Simulation summary

At the r2SCAN+rVV10 level, Ba2ZnTeO6 in Fm-3m shows an atomic volume of 13.4 Å³/atom. According to DFT-r2SCAN, BaHgGe2O6 in P-1 (no spin) has an E_form of -1.85 eV per atom.